DFT results

1. aqueous-phase ligand substitution step [WO2(C2H3O2)(OH)3]²⁻ + C2H4O2 ⇄ [WO2(C2H3O2)2(OH)2]²⁻ + H2O, ligand, in any protonation state: acetate: LC-ωPBE-D3(BJ)/SMD//B3LYP-D4 with no outer waters (remark: not checked against measurements, and ωB97M-V/SMD's mean absolute error on binding constants is 8.1 log units) logarithmic equilibrium constant log K at 25 °C 3.9
2. gaseous B(OEt)3, name: triethoxyborane (TEB): binary-encounter-Bethe (BEB) theory on Hartree-Fock orbitals with an ωB97M-V threshold (remark: not checked against measurements) total electron-impact ionization cross section Q_ion(12 eV) 0.332 Å², total electron-impact ionization cross section Q_ion(15 eV) 1.59 Å², total electron-impact ionization cross section Q_ion(20 eV) 5.76 Å², total electron-impact ionization cross section Q_ion(30 eV) 12.9 Å², total electron-impact ionization cross section Q_ion(50 eV) 19.5 Å², total electron-impact ionization cross section Q_ion(70 eV) 21.4 Å²
3. adsorbed SiH2CH3 on Cu(111): optB88-vdW//rev-vdW-DF2 (remark: the same calculation in rev-vdW-DF2 missed its lab check) formation energy relative to CH4(g), SiH4(g) and H2(g) -0.25 eV
4. free-standing (011) slab of monoclinic (P21/c) ZrO2 with 8 cation layers, with 1 HCl taken up on each face per 38 Å² cell: one-shot HSE06 on r2SCAN+rVV10 orbitals and geometries (remark: this method missed its lab check; sensitive to the arrangement of H; the k-mesh can miss a band edge) average bulk-referenced IP of the two surfaces 8.73 eV